When a two-dimensional (2D) nanosheet of tin(IV) sulfide is calculated with DFT-LDA, the mean in-plane Young's modulus of the sheet is 72.81 N/m.
We ran optB88-vdW on a two-dimensional (2D) nanosheet of germanium monoselenide and found that its mean in-plane Young's modulus of the sheet is 33.19 N/m.